- Ca3SnF2 in Cmcm, orthorhombic, at p = 1 GPa: DFT-HSE06 calculated energy band gap 1.51 eV
- MgV2O5 in Cmcm, orthorhombic: B1WC calculated energy band gap 2.86 eV